{"compound": "orthorhombic Li5AlO4 (pentalithium aluminate)", "space_group": "Pmmn", "method": "r²SCAN", "theoretical bandgap energy [eV]": 5.77}
{"compound": "tetragonal BeZnTe2", "space_group": "I-42d", "system": "temperature: 600, bands: hse06, carriers: electrons, doping: 19", "method": "phonons at Γ and the response to a field (r2SCAN+rVV10)", "static dielectric constant ε_s (AMSET input)": 9.4, "effective PO phonon energy ħω_PO [meV]": 31}
{"compound": "tetragonal Pd7Fe", "space_group": "I4/mmm", "system": "(116) face", "method": "r²SCAN", "surface energy σ [J m-2]": 1.72}
{"compound": "tetragonal La3Si2", "space_group": "P4/mbm", "method": "r2SCAN+rVV10", "remark": "the magnetic order is undecided", "net magnetization [μB per atom]": 0.15}
{"compound": "orthorhombic yttrium orthoaluminate", "method": "a learned potential, quasi-harmonic to first order, on a structure that the potential relaxed and DFT didn't", "coefficient of linear thermal expansion parallel to c at 300 K (machine learning force field) [×10⁻⁶ K⁻¹]": 8.9, "lab value": "linear thermal expansion coefficient 9 10⁻⁶/K (perovskite, single crystal)"}
{"compound": "hexagonal GaSr3N3", "space_group": "P6_3/m", "system": "temperature: 900, bands: hse06, carriers: holes, doping: 19", "method": "perturbation theory (r2SCAN)", "ε_∞ (AMSET input)": 6.1}
{"compound": "tetragonal Be4CdTe5", "space_group": "I-4", "method": "r2SCAN+rVV10", "average volume per atom [Å^3/atom]": 24.4}
{"compound": "Li2CoSiO4", "space_group": "Pna21", "method": "r2SCAN+U, with HSE06's ε∞", "maximum zone-center phonon frequency with LO-TO splitting [1/cm]": 1013}
{"compound": "orthorhombic Zn2Pt3Li4", "space_group": "Cccm", "system": "(130) face", "method": "r2SCAN+rVV10", "surface energy σ [J m-2]": 1.08}
{"compound": "Ti2CuIn", "space_group": "I4/mmm", "method": "r²SCAN", "average volume per atom [Å^3/atom]": 16.6}
{"compound": "tetragonal TiGe2O6", "space_group": "P4_2/mnm", "system": "temperature: 900, bands: hse06, carriers: holes, doping: 19", "method": "AMSET without the carriers' screening of phonons (r2SCAN's bands fitted to HSE06's, with spin-orbit coupling)", "μ_h (AMSET, 900 K) [cm²/Vs]": 2, "hole drift mobility along the second-best axis at T = 900 K from AMSET [cm²/Vs]": 2, "POP share of the total hole scattering rate at 900 K (pure crystal) [%]": 100, "inverse hole lifetime due to polar phonons in the impurity-free crystal at 900 K [per ps]": 579.5, "hole drift mobility μ computed using AMSET at a carrier density of 10¹⁹ cm⁻³ and 900 K [cm²/Vs]": 2, "AMSET-predicted p-type electrical conductivity at a carrier density of 10¹⁹ cm⁻³ and T = 900 K [S/cm]": 3}
{"compound": "tetragonal AgDyTe2", "space_group": "P-42_1m", "method": "HSE06", "remark": "4f levels left out", "theoretical smallest direct band-gap energy E_g,dir [eV]": 1.47}
{"compound": "Hf2Ag", "space_group": "I4/mmm", "method": "r²SCAN", "average volume per atom [Å^3/atom]": 20.4}
{"compound": "Tb2ZrSe5", "space_group": "Pnma", "method": "r²SCAN", "modulus of rigidity [GPa]": 39, "modulus of elasticity in tension [GPa]": 101}
{"compound": "orthorhombic Nd2CN3Cl", "space_group": "Cmmm", "system": "(201) face", "method": "r2SCAN+rVV10", "remark": "4f levels left out", "VBM depth below vacuum [eV]": 4.23}
{"compound": "orthorhombic SnInCuSe4", "space_group": "Imma", "system": "(121) face", "method": "r²SCAN", "surface energy σ [J m-2]": 0.37}